Computed values

r²SCAN+rVV10 run on CdGaBrCl4 in #12 finished: average QTAIM atomic volume of Cd = 20.3 Å3, average QTAIM atomic volume of Ga = 11.2 Å3, average QTAIM atomic volume of Br = 38.0 Å3, average QTAIM atomic volume of Cl = 34.0 Å3
r²SCAN+U run on Ag2CuFeO4 in #10 finished: mh* (⊥ bc plane) = 1.6 mₑ, mh* along b = 1.7 mₑ, c-axis hole mass mh,c = 3.2 mₑ
r²SCAN run on AgPdF6 in #2 finished: electron occupation of the 4d subshell per silver atom = 9.3, Ag 4d-band center vs. VBM (occupied states) = -2.34 eV, electron occupation of the 4d subshell per palladium atom = 7.5, Pd 4d-band center vs. VBM (occupied states) = -3.71 eV, electron occupation of the 2p subshell per fluorine atom = 5.5, F 2p-band center vs. VBM (occupied states) = -3.23 eV
r²SCAN run on Sr2Ag in #140 finished: optical dielectric constant (real part, 633 nm) = -7.4, imaginary permittivity ε″ at 633 nm = 5.7